Calculated properties

ZnFe₄Ta (F-43m) by PBEsol => net spin moment 0.93 Bohr magnetons per atom
Co₂Pt₄WMo (C2/m), m/n superlattice, m = 2, n = 2 by SOGGA11 => net spin moment 0.13 Bohr magnetons per atom